Calculations on a neutral Ga-on-Sb antisite (site 6 of 6) in Ga2Al2AsSb3 [Cm] (48-atom cell, from the pure elements) with r2SCAN yield a formation enthalpy of 2.1 eV.
Calculations on HfTi₂N₃ [C2/m, No. 12] with MS2 (remark: doubtful: it includes the strain energy of another functional's geometry) yield an E_f of -1.8 eV/atom.